First-principles data

Within r2SCAN, a dilute B solute in YMoN2 in Pnma is found to have a heat of solution of boron on the nitrogen sublattice of 1.06 eV, a ΔH_sol(B on N site) at saturation of 2.49 eV and a misfit volume of substitutional boron on the nitrogen sublattice of 4.4 Å^3.
A dilute B solute in ScHf3N4 in Pm-3m was studied in r2SCAN, where its heat of solution of boron on the nitrogen sublattice equals -1.54 eV, its ΔH_sol(B on N site) at saturation equals -0.03 eV and its misfit volume of substitutional boron on the nitrogen sublattice equals 5.1 Å^3.